{"compound": "Mo4S5Se3", "space_group": "#6", "system": "ordered Pm structure with 35% unlike-atom pairs", "method": "LDA", "remark": "doubtful: it includes the strain energy of another functional's geometry", "energy relative to the Pm ordering with 50% unlike pairs [meV/atom]": 5.636}